the conversion of adsorbed Ru(acac)2(CO)2 into adsorbed Ru(acac)2(CO) plus adsorbed CO on Ru(10-15) covered beforehand with 10.6 B per nm² (1.69 nm² cell, acac: acetylacetonate) was studied in rev-vdW-DF2 (remark: the surface itself rearranges; the search may have missed a lower arrangement of the layer; DFT didn't follow the whole path), where its transition-state Ru–C bond length for the bond being broken equals 1.88 angstrom, its TS imaginary mode frequency with a frozen slab (absolute value) equals 67 cm-1, its net atomic Bader charges summed over the adsorbate in the transition state equals -0.44 e and its ZPE correction to E_a,fwd equals -0.06 eV.